First-principles data

r²SCAN+rVV10 predicts that the reaction Si-CH3 + HF → Si-F + CH4 of one molecule with one Si-CH3 bond in porous organosilicate glass (SiCOH) with a CH3:Si ratio of 2:3 (Si27C18O45H54 model) (at one 1.84 Å bond picked for a low transition state, with the attacked Si bonded to O at 1.62, O at 1.62, O at 1.63 and C at 1.84 Å, and the leaving C to H at 1.09, H at 1.10, H at 1.10 and Si at 1.84 Å at angles of 110°, 111° and 111° to the bond, in the product) (remark: the glass is a bond-switching model) has a distance between the attacked Si and the F of the molecule of 1.59 angstrom. r²SCAN+rVV10 gives the reaction Si-CH3 + HF → Si-F + CH4 of one molecule with one Si-CH3 bond in amorphous organosilicate dielectric (SiCOH) containing one -CH3 group per silicon atom (simulated as Si22C22O33H66) (at one 1.86 Å bond picked for a low transition state, with the attacked Si bonded to 2 O and 2 C, and the leaving C to 3 H and 1 Si at angles of 110°, 111° and 112° to the bond, in the product) (remark: the glass is a bond-switching model) a distance between the attacked Si and the F of the molecule of 1.61 angstrom. r²SCAN+rVV10 gives the reaction Si-H + HF → Si-F + H2 of one molecule with one Si-H bond in hydrogenated a-SiCN containing 39 atom % H (Si36N22C28H54 supercell) (at one 1.49 Å bond picked for a low transition state, with the attacked Si bonded to 1 H, 2 N and 1 C, and the leaving H to 1 Si, in the product) (remark: the glass is a bond-switching model) a distance between the attacked Si and the F of the molecule of 1.62 angstrom. r²SCAN+rVV10 gives the reaction Si-CH3 + HF → Si-F + CH4 of one molecule with one Si-CH3 bond in hydrogenated amorphous silicon carbide (SiC:H) with 42% H (modelled as Si40C44H60) (at one 1.86 Å bond picked as typical, with the attacked Si bonded to 4 C, and the leaving C to 3 H and 1 Si at angles of 107°, 113° and 114° to the bond, in the product) (remark: the glass is a bond-switching model) a distance between the attacked Si and the F of the molecule of 1.62 angstrom. r²SCAN+rVV10 gives the reaction Si-H + HF → Si-F + H2 of one molecule with one Si-H bond in hydrogenated a-SiCN containing 21 atom % H (Si46N32C26H28 supercell) (at one 1.49 Å bond picked as typical, with the attacked Si bonded to H at 1.49, N at 1.80, C at 1.88 and C at 1.96 Å, and the leaving H to 1 Si, in the product) (remark: the glass is a bond-switching model) a distance between the attacked Si and the F of the molecule of 1.63 angstrom.